First-principles data

Mo3ReS6Te2 (Pmm2), neutral tellurium on the sulfur site (site 3 of 3), 24-atom simulation cell, with respect to the elemental phases by GAM (remark: doubtful: it includes the strain energy of another functional's geometry) → defect formation enthalpy ΔHf 0.94 eV
SrZn2Al6 (P4/mmm), neutral strontium vacancy, 36-atom simulation cell, with respect to the elemental phases by AM05 (remark: doubtful: it includes the strain energy of another functional's geometry) → defect formation enthalpy ΔHf 2.55 eV
Cd3Zn2S4Te (Imm2), neutral Zn-on-Cd antisite (site 1 of 3), 30-atom cell, from the pure elements by PET-OMAD-S (machine-learned potential) → defect formation enthalpy ΔHf -0.22 eV
Hf4GePN2 (P-6m2), neutral helium interstitial, 32-atom simulation cell, with respect to the elemental phases by DFT-PBEsol → defect formation enthalpy ΔHf 2.88 eV
Sr2HfPtO6 (C2/m), neutral platinum on the strontium site, 30-atom simulation cell, with respect to the elemental phases by r²SCAN+D3(BJ)-ATM (remark: doubtful: it includes the strain energy of another functional's geometry) → defect formation enthalpy ΔHf 8.50 eV
Pb4Cd3SnSe8 (Pm), neutral Pb vacancy (site 3 of 4), 32-atom cell, from the pure elements by DFT-PBEsol → defect formation enthalpy ΔHf 1.70 eV
RuCo2CuAl4 (R-3m), neutral copper vacancy, 32-atom simulation cell, with respect to the elemental phases by optPBE-vdW → defect formation enthalpy ΔHf 0.20 eV
LaYSc2O6 (Pmn21), neutral lanthanum vacancy, 40-atom simulation cell, with respect to the elemental phases by DFT-HSE06 → defect formation enthalpy ΔHf 13.29 eV
NiAu3 (P4/mmm), neutral C interstitial, 32-atom cell, Au-rich by AM05 (remark: doubtful: it includes the strain energy of another functional's geometry) → defect formation enthalpy ΔHf 1.09 eV
Cd5S2Se3 (I-4m2), neutral sulfur vacancy, 30-atom simulation cell, with respect to the elemental phases by DFT-HSE06 (remark: doubtful: it includes the strain energy of another functional's geometry) → defect formation enthalpy ΔHf 2.96 eV
Pd7InSb2 (I4/mmm), neutral Sb vacancy, 30-atom cell, from the pure elements by r²SCAN+SOC (remark: doubtful: it includes the strain energy of another functional's geometry) → defect formation enthalpy ΔHf 2.98 eV
AgCu2GaS4 (Pmn21), neutral Ga vacancy, 32-atom cell, from the pure elements by DFT-r2SCAN → defect formation enthalpy ΔHf 3.87 eV